First-principles data

We ran HSE on monoclinic CaMnN₃Nb (Cc) and found that its calculated band gap is 2.41 eV.
We ran r²SCAN on tetragonal AlB₄Y (P4/mmm) and found that its net moment is 0.00 μB/atom.
When NaV2O5 (Pmmn) is calculated with r2SCAN+U, the density is 3.50 g/cm³ and the energy above competing phases is -4 meV/atom. In experiments on NaV2O5 (α', Pmn21), the density is 3.47 g/cm³ (X-ray density from lattice constants).
We ran r²SCAN on orthorhombic Cr₄Ga₃N₃V₂ (Cmcm) and found that its largest atomic moment is 2.31 μB, its magnetisation is 0.00 T and its size of the spin polarisation at Fermi level is 0.00 %.
We ran r²SCAN on Ti8MnCu7 (P4mm) and found that its largest atomic moment is 3.73 μB, its magnetisation is 0.00 T, its size of the spin polarisation at Fermi level is 0.00 % and its lead of parallel spins over the best other order is -9 meV per magnetic atom.
When orthorhombic AuF₃Mn (Pmma) is calculated with r2SCAN+U, the energy of formation is -1.96 eV/atom.
When V2O3 (Ibca) is calculated with r2SCAN+U, the density is 4.78 g/cm³ and the energy above competing phases is -46 meV/atom. Measurements on V2O3 (corundum, R-3c) find a density of 4.87 g/cm³ (given as specific gravity).
When hexagonal As₂Fe₆Si (P-62m) is calculated with r²SCAN, the net moment is 1.56 μB/atom.
We ran r2SCANh on tetragonal Ba₈S₂Se₅ (I4/mmm) and found that its calculated least direct gap is 0.64 eV, its density is 4.53 g/cm³ and its energy above competing phases is 34 meV/atom.
When monoclinic CrITe (P2₁/m) is calculated with HSE, the calculated least direct gap is 1.66 eV.
When the alpha-caesium bifluoride (112) surface (I4/mcm) is calculated with r²SCAN, the surface energy is 0.17 J/m2.
We ran r²SCAN on Co2GaAl (P-6m2) and found that its energy of formation is -0.16 eV/atom.